{"formula": "Ti₆PtBi", "sg": "Pm3̄", "xc": "r2SCAN", "n(Bi 6p) per atom summed over filled states": 3.8, "occupied Bi 6p band center relative to the Fermi level [eV]": -4.11}